HSE06 (partly with r2SCAN force constants) + T-matrix and Boltzmann transport predicts that the F interstitial (F(i)) in zinc-blende Ge0.5Si0.5 (ordered cell, defect charge -1, defect density 1e20 cm⁻³, relaxation time approximation at 300 K, scattering by free carriers not included) (remark: the same calculation in r2SCAN missed its lab check on dopants that give free carriers; the real, disordered material conducts heat much less well) has a phonon frequency at 50% cumulative lattice thermal conductivity of 1.8 THz and a Λph at 50% cumulative κph of 910 nm.